Calculated properties

| Compound | Symmetry | System | Theory | Remark | Result |
|---|---|---|---|---|---|
| LaYPd2In4 | Amm2 | (010) surface, 6.8 Å film | HSE06 hybrid DFT | doubtful: it includes the strain energy of another functional's geometry | surface energy 1.1 J/m² |
| Ti<sub>3</sub>Cu<sub>4</sub>Si<sub>2</sub> | P-62m, No. 189 | - | HSEsol | - | density of states within about 0.4 eV of the Fermi level 0.336 states/eV per atom |
| In2Al2BAs5 | R3m | (11-20) surface, 8.0 Å film | DFT (PBEsol) | - | calculated smallest direct gap 1.101 eV |
| HoPO4 | I41/amd | (110) surface, 9.8 Å film | HSE06 hybrid DFT | doubtful | calculated band gap 5.9 eV |
| Sr<sub>2</sub>Ir<sub>4</sub>InGe<sub>3</sub> | P-4m2, No. 115 | neutral iridium vacancy (site 2 of 3), 30-site supercell | DFT (PBEsol) | - | density of states within about 0.4 eV of the Fermi level 0.473 states/eV per atom |
| Mn<sub>4</sub>AlSnC<sub>2</sub> | P-6m2, No. 187 | (11-20) slab, 5.9 Å thick | r2SCAN meta-GGA | not the ground state | calculated band gap 0.0 eV |
| Ta<sub>4</sub>FeCu | P4/mcc, No. 124 | - | DFT (PBEsol) | - | density of states within about 0.4 eV of the Fermi level 1.094 states/eV per atom |
| Cu2PSe4 | I-42m | (101) surface, 4.8 Å film | HSE06 hybrid DFT | doubtful: it includes the strain energy of another functional's geometry | surface energy 0.1 J/m² |
| Mg<sub>2</sub>Pt<sub>3</sub>Al | Cmmm, No. 65 | (010) slab, 6.2 Å thick | DFT-LDA | doubtful | density of states within about 0.2 eV of the Fermi level 0.328 states/eV per atom |
| HfCo<sub>2</sub>Ga | P6<sub>3</sub>/mmc, No. 194 | - | TM | - | density of states within about 0.4 eV of the Fermi level 1.173 states/eV per atom |
| BiSbSe3 | Pmn21 | sheet, 2 layers | PET-OMat-S+D3(BJ) (machine-learned potential) | - | cleavage energy 0.5 J/m² |
| NaSrBi | - | (10-10)-oriented slab, around 7 Å in thickness, indices relative to the ordered structure's axes | HISS+SOC | - | ionization potential 3.1 eV |
| Ni<sub>8</sub>InSn<sub>2</sub> | Immm, No. 71 | (001) slab, 5.5 Å thick | DFT-LDA | doubtful: it includes the strain energy of another functional's geometry | surface energy 2.2 J/m² |
| GdPtSi | I4<sub>1</sub>md, No. 109 | (110) slab, 4.3 Å thick | PBEsol+SOC | - | net magnetic moment 2.3 μB per atom |
| Ti<sub>2</sub>Rh<sub>9</sub>Zn | P4/mmm, No. 123 | neutral zinc vacancy, 48-atom supercell, referenced to the pure elements | DFT (PBEsol) | - | formation energy 2.6 eV |
| VRu<sub>2</sub>Si | P4/mmm, No. 123 | - | PBEsol+DMFT | - | largest lasting moment of a d shell in the paramagnet 0.526 μB; largest instantaneous moment of a d shell 1.864 μB |
| Mn<sub>2</sub>ZnC | R3m, No. 160 | - | DFT (PBEsol) | - | elastic constant C12 89.66 GPa; elastic constant C13 110.0 GPa; elastic constant C33 297.2 GPa; elastic constant C44 87.32 GPa; largest spin moment on one atom 1.872 μB; Poisson's ratio (Hill average) 0.270 |
| Ru<sub>4</sub>Ni<sub>3</sub> | - | (100)-oriented slab, thickness ≈ 8 Å, indexed as {221} in the underlying cubic cell | HISS | - | calculated band gap 0.0 eV |
| La<sub>2</sub>PTe | R-3m, No. 166 | iodine incorporated on the tellurium sublattice, on 1 of 7 sublattice sites | r2SCAN+SOC | - | density of states within about 0.4 eV of the Fermi level 0.423 states/eV per atom |
| zinc-blende InAs | F-43m, No. 216 | zirconium incorporated on the indium sublattice, on 1 of 27 sublattice sites | vdW-DF3-opt1 | doubtful | substitution energy 0.0 eV |
| cubic barium hexafluorostannate (BaSnF6) | Fm-3m | (0 0 1) slab, thickness t = 13.6 Å | HSE06 hybrid DFT | - | ionization potential 10.4 eV |
| V<sub>6</sub>CrGe | Pm-3, No. 200 | neutral hydrogen at an interstitial site, 32-atom supercell, referenced to the pure elements | TPSS | doubtful: it includes the strain energy of another functional's geometry | formation energy -0.2 eV |
| SrPtAuAl<sub>5</sub> | Imm2, No. 44 | (100) slab, 8.2 Å thick | r2SCAN meta-GGA | - | mean distance to the nearest neighbour 2.593 Å; distance between the film's outermost nuclei 6.293 Å; shortest distance between two atoms 2.389 Å |
| K2Pb2AsSb | P3m1 | Se substituting for Sb, 1 in 4 | r2SCAN meta-GGA | doubtful | substitution energy -0.6 eV |
| HgZn4S3Se2 | Imm2 | (010) surface, 7.9 Å film | r2SCAN+SOC | doubtful: it includes the strain energy of another functional's geometry | surface energy 0.4 J/m² |
| NiSn | P6<sub>3</sub>/mmc, No. 194 | (11-20) slab, 13.7 Å thick | DFT (PBEsol) | - | surface energy 1.4 J/m² |
| YZnPS | - | selenium incorporated on the sulfur sublattice in a sheet, on 1 of 8 sublattice sites | r2SCAN meta-GGA | doubtful | electron affinity 5.1 eV |
| Pd<sub>6</sub>Ag<sub>2</sub>B | Fm-3m, No. 225 | neutral silver vacancy, 36-atom supercell, referenced to the pure elements | HSE06 hybrid DFT | doubtful: it includes the strain energy of another functional's geometry | formation energy 1.6 eV |
| TlAsSe3 | P2_1 | - | DFT-LDA | - | calculated widest gap near the Fermi level 0.922 eV; calculated gap between filled and empty levels 0.922 eV |
| Sr<sub>2</sub>MnAsO<sub>6</sub> | I4/m, No. 87 | neutral manganese vacancy, 40-site supercell | DFT (PBEsol) | - | mean outward shift of the defect site's first shell of neighbours 0.153 Å; largest shift of a host atom 0.245 Å |
| SrSiAs<sub>2</sub>O<sub>8</sub> | C2/m, No. 12 | - | DFT (PBEsol) | doubtful | hole mass (harmonic mean over directions) 1.971 m_e |
| Mg<sub>5</sub>Pd<sub>6</sub>Sn | P2/m, No. 10 | lithium incorporated on the palladium sublattice (next to 7 Mg, 6 Pd and 1 Sn), on 1 of 12 sublattice sites | HISS | - | density of states within about 0.4 eV of the Fermi level 0.291 states/eV per atom |